monoclinic cerium thorium oxide (Ce3Th2O9) (Cm, #8) | r²SCAN+U | plasma frequency: 0.37 eV | root mean square (RMS) electron velocity on the Fermi surface: 0.29 ×10⁵ m/s | resistivity–mean free path product (ρλ): 140 ×10⁻¹⁶ Ω m² | lowest Drude plasma frequency: 0.08 eV | Drude plasma energy (maximum over directions): 0.58 eV | figure of merit ρλ along the optimal transport axis: 69.0 ×10⁻¹⁶ Ω m²
Ta5Al3 (Cmmm) | DFT (r2SCAN) | plasma frequency: 3.71 eV | root mean square (RMS) electron velocity on the Fermi surface: 4.00 ×10⁵ m/s | resistivity–mean free path product (ρλ): 15.4 ×10⁻¹⁶ Ω m² | lowest Drude plasma frequency: 3.43 eV | Drude plasma energy (maximum over directions): 3.98 eV | figure of merit ρλ along the optimal transport axis: 14.0 ×10⁻¹⁶ Ω m²
orthorhombic Ti-Zn-Al compound Ti3ZnAl (Cmcm, #63) | DFT (r2SCAN) | plasma frequency: 3.59 eV | root mean square (RMS) electron velocity on the Fermi surface: 4.21 ×10⁵ m/s | resistivity–mean free path product (ρλ): 18.2 ×10⁻¹⁶ Ω m² | lowest Drude plasma frequency: 1.59 eV | Drude plasma energy (maximum over directions): 4.28 eV | figure of merit ρλ along the optimal transport axis: 13.0 ×10⁻¹⁶ Ω m²
Sr2LaGe6 (P6/mmm) | DFT (r2SCAN) | plasma frequency: 4.48 eV | root mean square (RMS) electron velocity on the Fermi surface: 7.20 ×10⁵ m/s | resistivity–mean free path product (ρλ): 18.4 ×10⁻¹⁶ Ω m² | lowest Drude plasma frequency: 3.53 eV | Drude plasma energy (maximum over directions): 4.89 eV | figure of merit ρλ along the optimal transport axis: 16.1 ×10⁻¹⁶ Ω m²
Y8Co (P-62m) | DFT (r2SCAN) | plasma frequency: 1.20 eV | root mean square (RMS) electron velocity on the Fermi surface: 1.61 ×10⁵ m/s | resistivity–mean free path product (ρλ): 61.9 ×10⁻¹⁶ Ω m² | lowest Drude plasma frequency: 0.81 eV | Drude plasma energy (maximum over directions): 1.73 eV | figure of merit ρλ along the optimal transport axis: 32.6 ×10⁻¹⁶ Ω m²
monoclinic Cu-Zn-Ga compound Cu6Zn3Ga2 (C2/m, #12) | DFT (r2SCAN) | plasma frequency: 5.98 eV | root mean square (RMS) electron velocity on the Fermi surface: 9.65 ×10⁵ m/s | resistivity–mean free path product (ρλ): 13.8 ×10⁻¹⁶ Ω m² | lowest Drude plasma frequency: 5.35 eV | Drude plasma energy (maximum over directions): 6.51 eV | figure of merit ρλ along the optimal transport axis: 12.0 ×10⁻¹⁶ Ω m²
FeCo5 (Cmmm) | DFT (r2SCAN) | plasma frequency: 7.40 eV | root mean square (RMS) electron velocity on the Fermi surface: 5.68 ×10⁵ m/s | resistivity–mean free path product (ρλ): 6.46 ×10⁻¹⁶ Ω m² | lowest Drude plasma frequency: 6.90 eV | Drude plasma energy (maximum over directions): 7.69 eV | figure of merit ρλ along the optimal transport axis: 5.42 ×10⁻¹⁶ Ω m²
tetragonal Sc-Ni-Al compound Sc2NiAl8 (P4/mmm, #123) | DFT (r2SCAN) | plasma frequency: 4.83 eV | root mean square (RMS) electron velocity on the Fermi surface: 7.21 ×10⁵ m/s | resistivity–mean free path product (ρλ): 15.9 ×10⁻¹⁶ Ω m² | lowest Drude plasma frequency: 3.03 eV | Drude plasma energy (maximum over directions): 5.52 eV | figure of merit ρλ along the optimal transport axis: 12.6 ×10⁻¹⁶ Ω m²
Ca3Ni2Sn7 (Cmmm) | DFT (r2SCAN) | plasma frequency: 4.39 eV | root mean square (RMS) electron velocity on the Fermi surface: 6.05 ×10⁵ m/s | resistivity–mean free path product (ρλ): 16.5 ×10⁻¹⁶ Ω m² | lowest Drude plasma frequency: 2.85 eV | Drude plasma energy (maximum over directions): 5.10 eV | figure of merit ρλ along the optimal transport axis: 12.6 ×10⁻¹⁶ Ω m²
tetragonal Au-In-Al compound AuInAl (P4/nmm, #129) | DFT (r2SCAN) | plasma frequency: 7.31 eV | root mean square (RMS) electron velocity on the Fermi surface: 12.2 ×10⁵ m/s | resistivity–mean free path product (ρλ): 11.8 ×10⁻¹⁶ Ω m² | lowest Drude plasma frequency: 6.76 eV | Drude plasma energy (maximum over directions): 7.57 eV | figure of merit ρλ along the optimal transport axis: 11.1 ×10⁻¹⁶ Ω m²
orthorhombic lanthanum bismuth antimonide (LaBiSb) (Cmcm, #63) | r²SCAN+rVV10 | plasma frequency: 4.97 eV | root mean square (RMS) electron velocity on the Fermi surface: 8.23 ×10⁵ m/s | resistivity–mean free path product (ρλ): 17.7 ×10⁻¹⁶ Ω m² | lowest Drude plasma frequency: 2.81 eV | Drude plasma energy (maximum over directions): 6.06 eV | figure of merit ρλ along the optimal transport axis: 12.3 ×10⁻¹⁶ Ω m²
Pd5SnTe (P4/mmm) | DFT (r2SCAN) | plasma frequency: 4.88 eV | root mean square (RMS) electron velocity on the Fermi surface: 5.28 ×10⁵ m/s | resistivity–mean free path product (ρλ): 11.5 ×10⁻¹⁶ Ω m² | lowest Drude plasma frequency: 4.86 eV | Drude plasma energy (maximum over directions): 4.91 eV | figure of merit ρλ along the optimal transport axis: 11.1 ×10⁻¹⁶ Ω m²
rhombohedral lanthanum cobalt silicide (LaCo3Si7) (R-3c, #167) | DFT (r2SCAN) | plasma frequency: 1.77 eV | root mean square (RMS) electron velocity on the Fermi surface: 2.99 ×10⁵ m/s | resistivity–mean free path product (ρλ): 52.8 ×10⁻¹⁶ Ω m² | lowest Drude plasma frequency: 1.43 eV | Drude plasma energy (maximum over directions): 1.91 eV | figure of merit ρλ along the optimal transport axis: 44.9 ×10⁻¹⁶ Ω m²
tetragonal Ca-La-Mg compound CaLa4Mg (P4/mmm, #123) | DFT (r2SCAN) | plasma frequency: 2.29 eV | root mean square (RMS) electron velocity on the Fermi surface: 2.75 ×10⁵ m/s | resistivity–mean free path product (ρλ): 27.7 ×10⁻¹⁶ Ω m² | lowest Drude plasma frequency: 2.17 eV | Drude plasma energy (maximum over directions): 2.35 eV | figure of merit ρλ along the optimal transport axis: 26.8 ×10⁻¹⁶ Ω m²
Zr2Rh2In3 (C2/m) | DFT (r2SCAN) | plasma frequency: 3.18 eV | root mean square (RMS) electron velocity on the Fermi surface: 3.87 ×10⁵ m/s | resistivity–mean free path product (ρλ): 20.9 ×10⁻¹⁶ Ω m² | lowest Drude plasma frequency: 2.32 eV | Drude plasma energy (maximum over directions): 3.60 eV | figure of merit ρλ along the optimal transport axis: 16.4 ×10⁻¹⁶ Ω m²
C14 Laves phase TiCr2 | DFT (r2SCAN) | plasma frequency: 3.64 eV | root mean square (RMS) electron velocity on the Fermi surface: 3.55 ×10⁵ m/s | resistivity–mean free path product (ρλ): 13.7 ×10⁻¹⁶ Ω m² | lowest Drude plasma frequency: 3.42 eV | Drude plasma energy (maximum over directions): 3.75 eV | figure of merit ρλ along the optimal transport axis: 13.6 ×10⁻¹⁶ Ω m²
In4GaBi (P4/mmm) | DFT (r2SCAN) | plasma frequency: 8.30 eV | root mean square (RMS) electron velocity on the Fermi surface: 12.3 ×10⁵ m/s | resistivity–mean free path product (ρλ): 9.13 ×10⁻¹⁶ Ω m² | lowest Drude plasma frequency: 7.85 eV | Drude plasma energy (maximum over directions): 8.52 eV | figure of merit ρλ along the optimal transport axis: 8.67 ×10⁻¹⁶ Ω m²
monoclinic palladium tin selenide (Pd8Sn2Se) (C2/m, #12) | DFT (r2SCAN) | plasma frequency: 4.09 eV | root mean square (RMS) electron velocity on the Fermi surface: 5.12 ×10⁵ m/s | resistivity–mean free path product (ρλ): 16.7 ×10⁻¹⁶ Ω m² | lowest Drude plasma frequency: 2.54 eV | Drude plasma energy (maximum over directions): 5.60 eV | figure of merit ρλ along the optimal transport axis: 10.0 ×10⁻¹⁶ Ω m²
rhombohedral Zr-Ta-Mn compound ZrTa2Mn9 (R-3m, #166) | DFT (r2SCAN) | plasma frequency: 1.17 eV | root mean square (RMS) electron velocity on the Fermi surface: 1.15 ×10⁵ m/s | resistivity–mean free path product (ρλ): 44.8 ×10⁻¹⁶ Ω m² | lowest Drude plasma frequency: 1.05 eV | Drude plasma energy (maximum over directions): 1.23 eV | figure of merit ρλ along the optimal transport axis: 41.3 ×10⁻¹⁶ Ω m²
monoclinic La-Cu-In compound La3CuIn3 (C2/m, #12) | DFT (r2SCAN) | plasma frequency: 1.82 eV | root mean square (RMS) electron velocity on the Fermi surface: 2.33 ×10⁵ m/s | resistivity–mean free path product (ρλ): 38.4 ×10⁻¹⁶ Ω m² | lowest Drude plasma frequency: 1.42 eV | Drude plasma energy (maximum over directions): 2.22 eV | figure of merit ρλ along the optimal transport axis: 27.2 ×10⁻¹⁶ Ω m²
tetragonal Pd-Hg compound Pd2Hg5 (P4/mbm, #127) | DFT (r2SCAN) | plasma frequency: 5.29 eV | root mean square (RMS) electron velocity on the Fermi surface: 7.04 ×10⁵ m/s | resistivity–mean free path product (ρλ): 13.8 ×10⁻¹⁶ Ω m² | lowest Drude plasma frequency: 5.28 eV | Drude plasma energy (maximum over directions): 5.29 eV | figure of merit ρλ along the optimal transport axis: 12.2 ×10⁻¹⁶ Ω m²
monoclinic copper palladium selenide (Cu2PdSe3) (C2/m, #12) | DFT (r2SCAN) | plasma frequency: 2.73 eV | root mean square (RMS) electron velocity on the Fermi surface: 2.79 ×10⁵ m/s | resistivity–mean free path product (ρλ): 20.2 ×10⁻¹⁶ Ω m² | lowest Drude plasma frequency: 2.12 eV | Drude plasma energy (maximum over directions): 3.24 eV | figure of merit ρλ along the optimal transport axis: 14.1 ×10⁻¹⁶ Ω m²
Nb4AuC2As (P-6m2) | DFT (r2SCAN) | plasma frequency: 3.26 eV | root mean square (RMS) electron velocity on the Fermi surface: 4.45 ×10⁵ m/s | resistivity–mean free path product (ρλ): 21.6 ×10⁻¹⁶ Ω m² | lowest Drude plasma frequency: 2.64 eV | Drude plasma energy (maximum over directions): 3.53 eV | figure of merit ρλ along the optimal transport axis: 18.7 ×10⁻¹⁶ Ω m²
tetragonal Zr-Pd-Cu compound Zr2Pd3Cu (P4mm, #99) | DFT (r2SCAN) | plasma frequency: 4.00 eV | root mean square (RMS) electron velocity on the Fermi surface: 5.83 ×10⁵ m/s | resistivity–mean free path product (ρλ): 18.5 ×10⁻¹⁶ Ω m² | lowest Drude plasma frequency: 3.32 eV | Drude plasma energy (maximum over directions): 4.30 eV | figure of merit ρλ along the optimal transport axis: 15.8 ×10⁻¹⁶ Ω m²